1. CaFO (C2/m), N-on-O substitution (N_O), 1 in every 8 substituted: r2SCAN substitution energy 3.1 eV
2. CdZnO2 (P2), In substituting for Cd (site 2 of 2), 1 in 6: LAK (remark: doubtful: it includes the strain energy of another functional's geometry) substitution energy -0.6 eV